TASK gives an O vacancy with 2 N in place of 2 O beside it near the interface of amorphous HfO2 on amorphous In2O3 (0.6 Å into the amorphous In2O3 from interface 1) (remark: one site in one model; shallow levels aren't counted; the defect moves or rebonds away from this site; includes a wider rearrangement of the stack) an equilibrium charge state for E_F = E_VBM of a-In2O3 of 3 e and a stable charge state with the Fermi level at the conduction band minimum of a-In2O3 of 1 e.